Simulation summary

Sn₂Ge₃Si₇ in P3m1 | LAK (remark: doubtful: it includes the strain energy of another functional's geometry) | energy of formation: 0.14 eV/atom
ordered MgSn₀.₅Ge₀.₅N₂ in Pc | PW91 (remark: doubtful: it includes the strain energy of another functional's geometry) | energy of formation: -0.46 eV/atom